Calculated properties

## Ni(tmeda)(C2H5)Cl adsorbed on Al-terminated NiAl(100), tmeda: tetramethylethylenediamine
rev-vdW-DF2 results
remark: a bond is so stretched that an adsorbate may be little more than its pieces; a pose with a barely broken bond is lower; some starts fell apart, so it may be short-lived
d(Ni–Cl) in the adsorbate: 2.38 Å